Computed values

crystal  space group  system  method  remark  ionization energy [eV]
MgY2Te4  C2/m  (010) surface, 6.4 Å film  HSE06  -  5.55
Cd2HgS2Te (100) surface  I-4m2  6.5 Å film  r²SCAN+D4  -  5.41
ordered MoSe0.5Te1.5  P2/m  two-dimensional crystal, 4 layers  r²SCAN  -  5.00
BrEu2H3 (11-20) surface  P-3m1  4.0 Å film  HSE06  -  3.56
S2Se6Sn3Ti  -  Te on the S site (Te_{S}) (next to 2 Sn and 1 Ti) in a sheet, 25% Te  AM05  doubtful  5.83
ZrSe2I2  C2/m  sheet, 3 layers  LDA  -  5.87
BiGaSb2Se6  -  two-dimensional crystal  r²SCAN  doubtful  5.48
GeRhTe (100) surface  Pbca  9.5 Å film  HSE06  -  5.14
AgCs2F6Lu (110) surface  Fm-3m  12.9 Å film  N12-SX  -  6.62
CCaO3 (001) surface  P-1  6.2 Å film  mBEEF  -  6.33
Cd2HgSeTe2 (010) surface  Cmc2_1  3.9 Å film  HSE06  -  5.79
F8MgSrZn2 (010) surface  Cmmm  10.6 Å film  WC  -  7.51
CaCoF4  I41/a  (101) surface, 9.4 Å film  N12  -  4.69
OTeZr  P4/nmm  two-dimensional crystal, 2 layers  PBEsol  -  5.04
F8HfSn2  -  two-dimensional crystal  r²SCAN  -  6.75
Cl3RbSn (100) surface  P2_1/m  22.0 Å film  HSEsol  -  6.38